Calculated properties

## HfZrO4 (Pc), La on Zr's site next to Ta on Hf's site, polar orthorhombic phase, Hf and Zr in alternate (001) planes, charge +1, spin 1/2, about C1 symmetry, nucleus: Zr with 7 O at 2.02 to 2.27 Å, 2.12 Å from the atom with the most spin
HSE06 results
remark: a lower, rearranged state exists; the isotropic part is numerically unsure by about 3 MHz; the isotropic part lacks core polarization
⁹¹Zr isotropic hyperfine coupling constant: 16.1 MHz

## monoclinic ZrO₂, pair made of oxygen-site carbon and oxygen-site fluorine, charge 0, spin 1/2, on the O site with 4 Zr at a mean 2.21 Å and the O site with 3 Zr at a mean 2.09 Å, about C1 symmetry, nucleus: Zr with 5 O at 2.03 to 2.30 Å, 1 C at 2.20 Å and 1 F at 2.35 Å, 2.2 Å from the atom with the most spin
PBEsol on HSE06 geometries results
remark: this charge is never the stable one; the isotropic part is numerically unsure by about 3 MHz; the isotropic part lacks core polarization
⁹¹Zr isotropic hyperfine coupling constant: -28.1 MHz